Ra3Ir2O9 in R-3c by HSE06 → calculated Eg^dir 2.37 eV, calculated Eg^SOC 2.16 eV
chalcopyrite BeGeP2 by r2SCAN → κ_lat along the a axis at 300 K from the phonon Boltzmann equation in r2SCAN 66.55 W/(m·K), b-axis lattice thermal conductivity at 300 K from the Boltzmann transport equation with r2SCAN 66.55 W/(m·K), κL along c at 300 K (r2SCAN-BTE) 70.09 W/(m·K), phonon mean free path at 50% cumulative lattice thermal conductivity at 300 K (BTE, r2SCAN) 521.5 nm, average LTC at 300 K excluding isotope scattering, from r2SCAN Boltzmann transport calculations 80.90 W/(m·K), four-phonon contribution to the total scattering rate of heat-carrying phonons at 300 K (BTE, r2SCAN) 5.2 %
BaCuO2 in P4/mmm by r2SCAN+U → mean atomic volume 15.1 A^3/atom
rhombohedral IrNiO6Sr3 in R-3c, (01-12) surface plane by r2SCAN → surface energy σ 1.01 J m⁻²